Simulation summary

adsorbate-free Co(0001), Cl atom (bonded to 3 Co of the surface; one of 3 alike) of reacted Si2Cl6 (split into Cl3Si2 (on Co) and 3 × Cl (on Co)), adsorbate coverage of 1.19 per nm²
functional: PBEsol ΔSCF on r2SCAN+rVV10 geometries
remark: not checked against measurements; other products may be lower
Cl 2p3/2 XPS chemical shift referenced to Cl bonded to Si in the free Si$_{2}$Cl$_{6}$ molecule after addition of the adsorbate-free surface's work function: -2.74 eV

am-InGaZnO$_{4}$ with a surface OH concentration of 6.9 per nm², Cl atom (in Cl3Ti; bonded to Ti, and to Ga of the surface) of the adsorbed product of the step O-H* + TiCl4 → O-TiCl3* + HCl, adsorbate coverage of 0.86 per nm²
functional: r2SCAN ΔSCF on r2SCAN+rVV10 geometries
remark: not checked against measurements; one small patch, and a learned potential made the glass; the surface is metastable, as it has a lower form; the product may have lower forms
chemical shift ΔE$_{b}$ of the chlorine 2p3/2 binding energy relative to chlorine bonded to titanium in TiCl$_{4}$ vapour: -1.89 eV
initial-state part of BE(Cl 2p3/2) − BE(2p3/2 of Ti-bonded Cl in TiCl$_{4}$ gas): -0.95 eV
electronic relaxation part of the chlorine 2p3/2 XPS shift, referenced to Cl attached to Ti in TiCl$_{4}$ vapour: -0.94 eV

a-Al$_{2}$O$_{3}$ with F coverage of 7.2 nm⁻², Cl atom (bonded to Zr, and to Al of the surface) of intact adsorbed ZrCl4, adsorbate coverage of 0.90 per nm²
functional: PBEsol ΔSCF on r2SCAN+rVV10 geometries
remark: not checked against measurements; one small patch, and a learned potential made the glass; the surface is metastable, as it has a lower form; a bond of the surface opens
chemical shift ΔE$_{b}$ of the chlorine 2p3/2 binding energy relative to chlorine bonded to zirconium in ZrCl$_{4}$ vapour: -0.46 eV

adsorbate-free Mo(110), Cl atom (bonded to 3 Mo of the surface; one of 4 alike) of reacted MoCl5 (split into ClMo (on Mo) and 4 × Cl (on Mo)), adsorbate coverage of 0.89 per nm²
functional: r2SCAN ΔSCF on r2SCAN+rVV10 geometries
remark: not checked against measurements; other products may be lower
Cl 2p3/2 XPS chemical shift referenced to Cl bonded to H in the free HCl molecule after addition of the adsorbate-free surface's work function: -3.40 eV
initial-state component of the Cl 2p3/2 binding energy shift with respect to Cl bound to H in gaseous HCl, vacuum-referenced by adding the adsorbate-free surface's work function: 0.93 eV
final-state term of ΔBE(Cl 2p3/2) vs. Cl bonded to H in gas-phase HCl, after adding the work function Φ of the adsorbate-free surface: -4.33 eV

Si(100)-(2×1) slab with one NH$_{2}$ at the same end of every dimer in a row and one H at the opposite end, Cl atom (bonded to Si of the surface) of reacted Cl2 (split into Cl (on Si) and Cl (with no bond to the surface)), adsorbate coverage of 0.85 per nm²
functional: r2SCAN ΔSCF on r2SCAN+rVV10 geometries
remark: not checked against measurements; other products may be lower
Cl 2p3/2 core-level shift (CLS) from Cl bonded to Cl in the free Cl$_{2}$ molecule: -4.53 eV
initial-state contribution to the Cl 2p3/2 core-level shift relative to Cl bonded to Cl in gas-phase Cl$_{2}$: -1.95 eV
final-state contribution to the Cl 2p3/2 core-level shift relative to Cl bonded to Cl in gas-phase Cl$_{2}$: -2.58 eV

HfO$_{2}$(-111) (monoclinic, hydroxylated, 2.3 terminal OH nm⁻² + 2.3 bridging OH nm⁻²), Cl atom (bonded to Zr, and to Hf of the surface; one of 2 alike) of intact adsorbed ZrCl4, adsorbate coverage of 0.76 per nm²
functional: HSE06 ΔSCF on r2SCAN+rVV10 geometries
remark: not checked against measurements; at best metastable, as a reacted form is lower; a bond of the surface opens
chemical shift ΔE$_{b}$ of the chlorine 2p3/2 binding energy relative to chlorine bonded to zirconium in ZrCl$_{4}$ vapour: -2.31 eV

clean TiN(100) surface, Cl atom (bonded to Si, and to Ti of the surface) of intact adsorbed SiMe3Cl, adsorbate coverage of 0.86 per nm²
functional: PBEsol ΔSCF on r2SCAN+rVV10 geometries
remark: not checked against measurements; at best metastable, as a reacted form is lower; the hole is probably overscreened in this small cell
core-level Cl 2p3/2 binding-energy shift (relative to Cl bonded to Si in gaseous SiMe3Cl, after adding the adsorbate-free surface's work function): -1.23 eV

adsorbate-free Ru(0001), Cl atom (bonded to H, and to Ru of the surface) of intact adsorbed HCl, adsorbate coverage of 0.99 per nm²
functional: RPBE ΔSCF on r2SCAN+rVV10 geometries
remark: not checked against measurements; at best metastable, as a reacted form is lower
Cl 2p3/2 XPS chemical shift referenced to Cl bonded to H in the free HCl molecule after addition of the adsorbate-free surface's work function: -2.09 eV

(2×2)-O_fcc/Ir(111) at θ_O = 0.25, Cl atom (in ClHSi; bonded to Si, and to Ir of the surface) of reacted SiH2Cl2 (split into ClHSi (on Ir and O), OH (with O from the slab, with no bond to the surface) and Cl (on Ir)), adsorbate coverage of 0.98 per nm²
functional: PBEsol ΔSCF on r2SCAN+rVV10 geometries
remark: not checked against measurements; other products may be lower
Cl 2p3/2 XPS chemical shift referenced to Cl bonded to Si in the free SiH$_{2}$Cl$_{2}$ molecule after addition of the adsorbate-free surface's work function: -1.98 eV

α-cristobalite SiO$_{2}$ (101) with silanol number α$_{OH}$ = 4.9 nm⁻² (single silanols), Cl atom (in Cl3GaHHfO2; bonded to Hf; one of 3 alike) of the adsorbed product of the step Ga-O-H* + HfCl4 → Ga-O-HfCl3* + HCl (earlier: GaMe3 binds at O-H and loses Me as CH4, then H2O replaces the grafted group's Me with OH, releasing CH4 (twice)), adsorbate coverage of 0.61 per nm²
functional: HSE06 ΔSCF on r2SCAN+rVV10 geometries
remark: not checked against measurements; the product may have lower forms
chemical shift ΔE$_{b}$ of the chlorine 2p3/2 binding energy relative to chlorine bonded to hafnium in HfCl$_{4}$ vapour: -1.80 eV

β-Si$_{3}$N$_{4}$(0001) surface with 6.0 NH$_{2}$ and 6.0 NH groups per nm², Cl atom (in Cl2Si; bonded to Si; accepting 2 H bonds from N; one of 2 alike) of the adsorbed product of the step N-H* + N-SiCl3* → (N)2SiCl2* + HCl (earlier: SiCl4 binds at N-H and loses Cl as HCl), adsorbate coverage of 0.67 per nm²
functional: PBEsol ΔSCF on r2SCAN+rVV10 geometries
remark: not checked against measurements; the product may have lower forms
chemical shift ΔE$_{b}$ of the chlorine 2p3/2 binding energy relative to chlorine bonded to silicon in SiCl$_{4}$ vapour: -3.14 eV

clean NiAl(110) surface, Cl atom (bonded to Al and 2 Ni of the surface) of adsorbed atomic Cl, adsorbate coverage of 1.08 per nm²
functional: r2SCAN ΔSCF on r2SCAN+rVV10 geometries
remark: not checked against measurements
Cl 2p3/2 XPS chemical shift referenced to Cl bonded to H in the free HCl molecule after addition of the adsorbate-free surface's work function: -3.71 eV
initial-state component of the Cl 2p3/2 binding energy shift with respect to Cl bound to H in gaseous HCl, vacuum-referenced by adding the adsorbate-free surface's work function: 0.69 eV
final-state term of ΔBE(Cl 2p3/2) vs. Cl bonded to H in gas-phase HCl, after adding the work function Φ of the adsorbate-free surface: -4.40 eV